Al$_6$N$_3$PAs$_2$ (space group P3m1) was studied in GGA-PBEsol, where its density of states N(E) averaged over approximately E$_F$ ± 0.4 eV equals 0.104 states/eV per atom.